Computed values

We ran DFT (r2SCAN) on L12 GePt3 and found that its electronic DOS in a window of about ±0.2 eV centered on the Fermi energy is 0.357 states/eV per atom and its average band velocity magnitude at EF is 3.374 10⁵ m/s. We ran hybrid DFT (HSE06) on PbSnSeTe (space group Amm2) (+2% biaxial strain in the (010) plane, other dimensions held) and found that its calculated smallest valence-to-conduction band gap at the same k-point is 0.931 eV. When BiInS3 (space group P21/m) is calculated with DFT (r2SCAN), the unit-cell parameter a is 6.606 Å, the length of lattice vector b is 3.899 Å, the cell length c is 10.01 Å, the crystal density is 5.410 g cm⁻³, the mean nearest-neighbor separation is 2.646 Å and the conventional unit-cell parameter β is 90.33 degrees. We ran hybrid DFT (HSE06) on CY2 electride (space group R-3m) (+3% [11-20]/[1-100] shear strain) and found that its lowest optical phonon frequency at Γ (imaginary shown as negative) is 127.0 cm⁻¹. We ran DFT (LDA) on Mg4SSeTe2 (space group Amm2) and found that its atomic volume is 27.7 Å³/atom. We ran r2SCAN+SOC on SnZr5 (space group Cmmm) (remark: doubtful: the average over energy may be far from the value at the Fermi level itself, and can even change the other way) and found that its electronic DOS in a window of about ±0.2 eV centered on the Fermi energy is 0.990 states/eV per atom. When LaPd4Zn (space group Cmmm) is calculated with MACE-MPA-0 (machine-learned potential) (remark: without LO-TO splitting), the top zone-centre optical mode is 220 cm⁻¹. We ran PET-OMAD-S (machine-learned potential) on PbPd3 (space group Pm-3m) and found that its polycrystalline P-wave velocity is 3.983 km s⁻¹, its transverse elastic wave velocity in the polycrystal is 1.958 km s⁻¹ and its ΘD (elastic) is 257.3 K.